{"compound": "Y2SbTe", "space_group": "R-3m, #166", "system": "neutral tellurium-on-antimony antisite defect, supercell of 28 atoms", "method": "DFT (LDA)", "D(E) averaged from about 0.4 eV below to about 0.4 eV above E_F [states/eV per atom]": 0.424}
{"compound": "CaZrP2", "space_group": "R-3m, #166", "system": "titanium substituting for zirconium, substitution level 1/7", "method": "DFT-r2SCAN", "D(E) averaged from about 0.4 eV below to about 0.4 eV above E_F [states/eV per atom]": 0.146}
{"compound": "GeSi7", "space_group": "R-3m, #166", "method": "MN12-SX", "D(E) averaged from about 0.4 eV below to about 0.4 eV above E_F [states/eV per atom]": 0.394}
{"compound": "K2AuBr4", "space_group": "P4/mmm", "method": "vdW-DF3-opt1", "D(E) averaged from about 0.4 eV below to about 0.4 eV above E_F [states/eV per atom]": 0.275}
{"compound": "Ni3Au5", "space_group": "Cmmm, #65", "system": "silver substituting for nickel (next to 8 Au and 4 Ni), substitution level 1/12", "method": "DFT-PBEsol", "D(E) averaged from about 0.4 eV below to about 0.4 eV above E_F [states/eV per atom]": 1.294, "largest on-site spin moment [Bohr magnetons]": 0.000}
{"compound": "BaCu2GaS4", "space_group": "I-42m, #121", "method": "DFT-HSE06", "D(E) averaged from about 0.4 eV below to about 0.4 eV above E_F [states/eV per atom]": 0.333}
{"compound": "MgYLuNi9", "space_group": "R3m, #160", "method": "DFT-HSE06", "D(E) averaged from about 0.4 eV below to about 0.4 eV above E_F [states/eV per atom]": 0.267, "spin polarisation in the vicinity of the Fermi level [%]": 9.62, "largest on-site spin moment [Bohr magnetons]": 0.729}
{"compound": "Sc2Pt11AuIn2", "space_group": "I4/mmm, #139", "method": "vdW-DF2", "D(E) averaged from about 0.4 eV below to about 0.4 eV above E_F [states/eV per atom]": 0.643}
{"compound": "Lu4Te2SeS", "space_group": "P2/m, #10", "method": "DFT-r2SCAN", "D(E) averaged from about 0.4 eV below to about 0.4 eV above E_F [states/eV per atom]": 0.351, "Hill-averaged shear modulus G_H [GPa]": 34.88, "isotropic Young's modulus in the Voigt–Reuss–Hill (VRH) scheme [GPa]": 91.43, "Poisson's ratio from the Hill-averaged bulk and shear moduli": 0.311, "longitudinal sound velocity v_l (polycrystalline) [km/s]": 3.707, "aggregate shear-wave velocity V_S [km/s]": 1.943}
{"compound": "SnPt3Se8", "space_group": "P-3m1", "system": "neutral Pt vacancy (site 2 of 2), 36-atom cell", "method": "r2SCAN+D3(BJ)-ATM+SOC", "D(E) averaged from about 0.4 eV below to about 0.4 eV above E_F [states/eV per atom]": 0.300}
{"compound": "SnGePb5Si", "space_group": "P222, #16", "method": "DFT-PBEsol", "D(E) averaged from about 0.4 eV below to about 0.4 eV above E_F [states/eV per atom]": 0.252}
{"compound": "Y2Pd3CuGa4", "space_group": "P-4m2, #115", "system": "neutral palladium vacancy (4-fold site), supercell of 30 atoms", "method": "DFT-HSE06", "D(E) averaged from about 0.4 eV below to about 0.4 eV above E_F [states/eV per atom]": 0.410}
{"compound": "Y2OsNiGe4", "space_group": "Pm", "method": "r2SCAN+rVV10", "D(E) averaged from about 0.4 eV below to about 0.4 eV above E_F [states/eV per atom]": 0.466}
{"compound": "1T-titanium diselenide", "space_group": "P-3m1, #164", "system": "manganese substituting for titanium, substitution level 1/9", "method": "rVV10", "D(E) averaged from about 0.4 eV below to about 0.4 eV above E_F [states/eV per atom]": 0.403, "spin polarisation in the vicinity of the Fermi level [%]": -1.80, "net μ_spin per cell [Bohr magnetons]": 2.846, "largest on-site spin moment [Bohr magnetons]": 2.843}
{"compound": "YRu2Ga2B", "space_group": "P4/mmm, #123", "system": "neutral ruthenium-on-gallium antisite defect, supercell of 24 atoms", "method": "OFR2", "D(E) averaged from about 0.4 eV below to about 0.4 eV above E_F [states/eV per atom]": 0.482}
{"compound": "Ni2Ge", "space_group": "P-62m", "system": "neutral Ge-on-Ni antisite (13-fold site), 27-atom cell", "method": "SCAN+rVV10", "D(E) averaged from about 0.4 eV below to about 0.4 eV above E_F [states/eV per atom]": 0.305}
{"compound": "ZrRhPdAl", "space_group": "I-4m2, #119", "system": "neutral palladium-on-rhodium antisite defect, supercell of 32 atoms", "method": "DFT-r2SCAN", "remark": "doubtful: the average over energy may be far from the value at the Fermi level itself, and can even change the other way", "D(E) averaged from about 0.4 eV below to about 0.4 eV above E_F [states/eV per atom]": 0.589}
{"compound": "orthorhombic CaVO3", "space_group": "Pnma", "system": "Na substituting for Ca, 1 in 8", "method": "DFT-PBEsol", "D(E) averaged from about 0.4 eV below to about 0.4 eV above E_F [states/eV per atom]": 0.345}
{"compound": "Sc2HfN2", "space_group": "R-3m, #166", "system": "neutral nitrogen vacancy, supercell of 35 atoms", "method": "MGGAC", "D(E) averaged from about 0.4 eV below to about 0.4 eV above E_F [states/eV per atom]": 0.550}
{"compound": "CuAl4", "space_group": "I4/mmm, #139", "method": "WC", "remark": "doubtful: the k-mesh, or the interpolation on it, may be too coarse", "D(E) averaged from about 0.4 eV below to about 0.4 eV above E_F [states/eV per atom]": 0.315}
{"compound": "Fe6CrMo2Mn3", "space_group": "Immm", "method": "DFT-PBEsol", "D(E) averaged from about 0.4 eV below to about 0.4 eV above E_F [states/eV per atom]": 0.970, "spin polarisation in the vicinity of the Fermi level [%]": 39.98, "Hill-averaged shear modulus G_H [GPa]": 94.46, "isotropic Young's modulus in the Voigt–Reuss–Hill (VRH) scheme [GPa]": 251.6, "highest Γ-point phonon frequency of the simulation cell [cm^-1]": 303.2, "largest on-site spin moment [Bohr magnetons]": 2.460}
{"compound": "Sc2AsS", "space_group": "R-3m", "system": "Mo substituting for Sc, 1 in 14", "method": "DFT-HSE06", "D(E) averaged from about 0.4 eV below to about 0.4 eV above E_F [states/eV per atom]": 0.266}
{"compound": "TiSi2 (titanium disilicide)", "space_group": "P3_212, #153", "system": "calcium substituting for titanium, substitution level 1/9", "method": "DFT-r2SCAN", "D(E) averaged from about 0.4 eV below to about 0.4 eV above E_F [states/eV per atom]": 0.454}
{"compound": "Sc2SiTe", "space_group": "R-3m", "method": "vdW-DF3-opt1", "D(E) averaged from about 0.4 eV below to about 0.4 eV above E_F [states/eV per atom]": 0.259}
{"compound": "YMo2Si2C", "space_group": "P4/mmm, #123", "method": "HSE12s", "D(E) averaged from about 0.4 eV below to about 0.4 eV above E_F [states/eV per atom]": 0.362}
{"compound": "La2HfZrPt2", "space_group": "C2/c, #15", "method": "DFT-r2SCAN", "D(E) averaged from about 0.4 eV below to about 0.4 eV above E_F [states/eV per atom]": 0.815}
{"compound": "Mg3AuN", "space_group": "Pm-3m, #221", "method": "DFT-HSE06", "D(E) averaged from about 0.4 eV below to about 0.4 eV above E_F [states/eV per atom]": 0.267}
{"compound": "NbPd9Ag2", "space_group": "P4/mmm, #123", "method": "optB86b-vdW", "D(E) averaged from about 0.4 eV below to about 0.4 eV above E_F [states/eV per atom]": 0.846}
{"compound": "Nb6FeAs2", "space_group": "P31m, #157", "method": "DFT-r2SCAN", "D(E) averaged from about 0.4 eV below to about 0.4 eV above E_F [states/eV per atom]": 0.648}
{"compound": "Ba2Ag3ZnAl4", "space_group": "P-4m2, #115", "method": "DFT-HSE06", "D(E) averaged from about 0.4 eV below to about 0.4 eV above E_F [states/eV per atom]": 0.527}
{"compound": "Co2NiCuAl4", "space_group": "Pmm2, #25", "system": "ruthenium substituting for cobalt (site 1 of 2), substitution level 1/8", "method": "SG4", "D(E) averaged from about 0.4 eV below to about 0.4 eV above E_F [states/eV per atom]": 0.413}
{"compound": "Ca2Ni4InSb3", "space_group": "P-4m2, #115", "system": "neutral calcium vacancy, supercell of 30 atoms", "method": "DFT-r2SCAN", "D(E) averaged from about 0.4 eV below to about 0.4 eV above E_F [states/eV per atom]": 0.558}